Computed values

orthorhombic CaCu₂O₂ (Pnma); r2SCAN+U; formation energy: -1.64 eV per atom
(110)-oriented tetragonal B₂Fe₅Si surface (I4/mcm); DFT (r2SCAN); surface energy: 2.43 J/m²
W2CuGaAl4 (Pmm2); DFT (r2SCAN); formation energy: -0.16 eV per atom
(112̄)-oriented monoclinic La₂O₆SnZn surface (P2₁/c); DFT (r2SCAN); surface energy: 1.19 J/m²
orthorhombic Ge₂N₂Sn (Cmc2₁), temperature: 300, mass of: Ge, mass: 28.1; Boltzmann equation in the hybrid HSE06, with Ge's mass set to 28.1; share of the lattice thermal conductivity that is tunnelling between modes at 300 K by the Boltzmann equation in HSE06, with one element's mass changed: 0.00 %; share of the heat-carrying phonons' scattering that is by four-phonon collisions at 300 K by the Boltzmann equation in HSE06, with one element's mass changed: 5.0 %; free path beyond which half of the heat is carried at 300 K by the Boltzmann equation in HSE06, with one element's mass changed: 312.5 nm; lattice thermal conductivity along a at 300 K by the Boltzmann equation in HSE06, with one element's mass changed: 22.23 W/(m K); lattice thermal conductivity along b at 300 K by the Boltzmann equation in HSE06, with one element's mass changed: 25.64 W/(m K); lattice thermal conductivity along c at 300 K by the Boltzmann equation in HSE06, with one element's mass changed: 37.89 W/(m K)
(010)-oriented monoclinic O₉Sn₃W₂ surface (P2₁/c); DFT (r2SCAN); surface energy: 0.21 J/m²
CsBaLaTe7 (Cmcm); DFT (r2SCAN); ratio of the second-greatest to the greatest of the three principal plasma energies: 0.99; share of sunlight that a flat surface absorbs: 37 %; plasmonic quality −ε1/ε2 at 1064 nm: 5.49; reflectance at 1064 nm: 70 %; contrast of the reflectance between polarisations at 1064 nm: 75 points
monoclinic Al₂O₃ (Cm); hybrid DFT (HSE06); theoretical band gap: 5.46 eV; vs measured: Al2O3 (phase not stated): band gap 9.0 eV (bulk)